First-principles data

We ran DFT-HSE06 on B4N3P (P-6m2) and found that its calculated VBM–CBM gap is 0.38 eV.